{"compound": "foordite tin niobate(001)", "system": "11.1 Å film", "method": "rev-vdW-DF2", "electron affinity [eV]": 4.59}
{"compound": "LuSF", "space_group": "R-3m", "system": "(11-20) surface, 7.8 Å film", "method": "HSE06", "electron affinity [eV]": 2.45}
{"compound": "tetragonal AlMg2NaS4(100)", "space_group": "I-42m", "system": "15.0 Å film", "method": "WC", "electron affinity [eV]": 3.59}
{"compound": "tetragonal In2CuPSe2(100)", "space_group": "I-4m2", "system": "4.1 Å film", "method": "r2SCAN", "electron affinity [eV]": 4.13}
{"compound": "monoclinic V2Ga2O7(010)", "space_group": "C2/m", "system": "8.5 Å film", "method": "HISS", "electron affinity [eV]": 4.27}
{"compound": "trigonal AlMo2WN4(11-20)", "space_group": "P3m1", "system": "5.9 Å film", "method": "r2SCAN", "electron affinity [eV]": 3.75}
{"compound": "trigonal SnPb5S4Se2(10-10)", "space_group": "P-3m1", "system": "10.9 Å film", "method": "MS2", "electron affinity [eV]": 3.98}
{"compound": "monoclinic Cd2PbSeTe2(010)", "space_group": "Cm", "system": "4.5 Å film", "method": "HSE12s", "electron affinity [eV]": 3.23}
{"compound": "cubic LiCsSeO4(110)", "space_group": "F-43m", "system": "14.4 Å film", "method": "r2SCAN", "electron affinity [eV]": 2.48}
{"compound": "monoclinic HgC4N2H4Br2(100)", "space_group": "C2/m", "system": "6.0 Å film", "method": "HSE12s", "electron affinity [eV]": 3.48}
{"compound": "tetragonal InCa4Sb(101)", "space_group": "P4/mmm", "system": "17.2 Å film", "method": "PBEsol", "electron affinity [eV]": 1.11}
{"compound": "orthorhombic HgCdS2(100)", "space_group": "Pna2_1", "system": "10.8 Å film", "method": "TASK", "electron affinity [eV]": 3.99}
{"compound": "AgPbSeF", "space_group": "P4/nmm", "system": "(100) surface, 8.2 Å film", "method": "vdW-DF3-opt2", "electron affinity [eV]": 3.70}
{"compound": "cubic thallium hexafluorogermanate(110)", "space_group": "Fm-3m", "system": "6.0 Å film", "method": "r2SCAN", "electron affinity [eV]": 2.66}
{"compound": "1T-NiLi2O2(0001)", "system": "14.8 Å film", "method": "HSE06", "electron affinity [eV]": 0.80}
{"compound": "orthorhombic TlK2Br3(001)", "space_group": "Immm", "system": "7.0 Å film", "method": "LDA", "electron affinity [eV]": 1.99}
{"compound": "tetragonal Zn2Hg2CdTe5(100)", "space_group": "I-4m2", "system": "8.9 Å film", "method": "PBEsol", "electron affinity [eV]": 4.03}
{"compound": "TlSe-type GaInSe2(100)", "system": "4.1 Å film", "method": "LDA", "electron affinity [eV]": 5.23}
{"compound": "Si4C3Ge", "space_group": "Pmc21", "system": "(110) surface, 8.6 Å film", "method": "PBEsol", "electron affinity [eV]": 4.27}
{"compound": "BaSr4O5", "space_group": "C2/m", "system": "(010) surface, 5.5 Å film", "method": "r2SCAN+D4", "electron affinity [eV]": 1.33}
{"compound": "orthorhombic HfSiC2(010)", "space_group": "Pmc2_1", "system": "18.6 Å film", "method": "PBEsol", "electron affinity [eV]": 3.52}
{"compound": "tetragonal BiZr2O2(101)", "space_group": "I4/mmm", "system": "7.1 Å film", "method": "rMS-RPBEl", "electron affinity [eV]": 2.30}
{"compound": "rhombohedral In2Cd2O5(11-20)", "space_group": "R3m", "system": "7.1 Å film", "method": "LDA", "electron affinity [eV]": 5.51}
{"compound": "trigonal BeSrAsH(11-20)", "space_group": "P3m1", "system": "5.9 Å film", "method": "LDA", "electron affinity [eV]": 3.31}